{"compound": "In2Ga3BSb6", "space_group": "P3m1", "method": "PET-MAD-S 1.6 (machine-learned potential)", "cell volume per atom [Å3/atom]": 29}
{"compound": "CdSnO3", "space_group": "R32", "system": "(11-20) plane strained biaxially by +1%", "method": "PBE+D3", "cell volume per atom [Å3/atom]": 14}
{"compound": "CdCu4S5", "space_group": "R3m", "method": "PW91", "cell volume per atom [Å3/atom]": 19}
{"compound": "Ta2SiGe", "space_group": "Pmmm", "method": "PET-OMat-S (machine-learned potential)", "cell volume per atom [Å3/atom]": 16}
{"compound": "Ga6P4SbAs", "space_group": "Pm", "system": "(001) plane strained biaxially by -2.4%", "method": "GGA-PBEsol", "cell volume per atom [Å3/atom]": 21}
{"compound": "GeSiO4", "space_group": "P321", "system": "(0001) plane strained biaxially by -2%", "method": "r²SCAN", "cell volume per atom [Å3/atom]": 16}
{"compound": "WMoO4", "space_group": "P-6m2", "system": "(0001) plane strained biaxially by -3%", "method": "optB88-vdW", "cell volume per atom [Å3/atom]": 11}
{"compound": "Au2CuInSn4", "space_group": "Pmn21", "system": "at 1.5 GPa", "method": "PET-MAD-S 1.6 (machine-learned potential)", "cell volume per atom [Å3/atom]": 23}